DFT results

* α-quartz SiO2 (space group No. 154), Pt_Si, charge 0, spin 1, about C2 symmetry, nucleus: Pt with 4 O at 1.87 to 1.89 Å, part of the defect and with the most spin: DFT-HSE06 (remark: transition-metal guests' couplings missed their lab check; the orbital term is left out, and may be large) anisotropic ¹⁹⁵Pt hyperfine coupling constant b (A∥ = a + 2b) 70.3 MHz
* diamond cubic Si (space group Fd-3m), Pt on Si's site next to interstitial F, charge 0, spin 1/2, about Cs symmetry, nucleus: Pt with 4 Si at 2.25 to 2.35 Å, part of the defect and with the most spin: DFT-HSE06 (remark: transition-metal guests' couplings missed their lab check; sensitive to the k-mesh; the orbital term is left out, and may be large) anisotropic ¹⁹⁵Pt hyperfine coupling constant b (A∥ = a + 2b) 281 MHz